In1 Sb1, interstitial Mn (Mn(i))
functional: r2SCAN+rVV10
nearest-neighbor Mn-Sb distance (charge state +2): 2.82 Å